Calculated properties

| crystal | symmetry | case | theory | atomic spin population (Voronoi partitioning) [electrons] |
|---|---|---|---|---|
| 4H-SiC | P63mc | Ag on Si's site, 4H polytype, charge -1, spin 1, on the hexagonal site of Si, about C3v symmetry, nucleus: C with 3 Si at 1.83 to 1.84 Å and 1 Ag at 2.14 Å, with the most spin, mean of 3 alike | r²SCAN on HSE06 geometries | 0.368 |
| monoclinic HfO2 | P21/c | Sc on Hf's site next to Ta on Hf's site, charge -1, spin 1/2, about C1 symmetry, nucleus: Hf with 7 O at 2.05 to 2.25 Å, 3.44 Å from the atom with the most spin | DD-PBE0 on HSE06 geometries | 0.009 |